With harmonic transition-state theory on rev-vdW-DF2, we obtain for the reaction Ru(acac)(CO)* → Ru(acac)* + CO* on Ru(10-15) (acac: acetylacetonate) (remark: this method missed its lab check on barriers) a log10 of the forward rate constant in s⁻¹ (200 °C) of 11.2, a log10 of the forward rate constant in s⁻¹ (300 °C) of 11.5, a log10 of the forward rate constant in s⁻¹ (400 °C) of 11.7 and a log10 of the backward rate constant in s⁻¹ (300 °C, per site at unit coverages) of 11.3.
With harmonic transition-state theory on RPBE//rev-vdW-DF2, we obtain for Mo(C₂H₅)Br₃* → MoBr₃* + C₂H₅* on Mo(110) (remark: a lower path, on which other bonds change too, may exist; no saddle was found on the path; a reactant or product has no intact minimum; further bonds break past the saddle) a log10 of the forward rate constant in s⁻¹ (200 °C) of 7.8, a log10 of the forward rate constant in s⁻¹ (300 °C) of 8.9 and a log10 of the forward rate constant in s⁻¹ (400 °C) of 9.6.
With harmonic transition-state theory on RPBE//rev-vdW-DF2, we obtain for the reaction Rh(CH2CHCH2)3* → Rh(CH2CHCH2)2(CH2CHCH)* + H* on Rh(111) (remark: it probably has a faster way to split; the reactant is unbound in this method, so this means little) a log10 of the forward rate constant in s⁻¹ (200 °C) of 5.6, a log10 of the forward rate constant in s⁻¹ (300 °C) of 6.9 and a log10 of the forward rate constant in s⁻¹ (400 °C) of 7.8.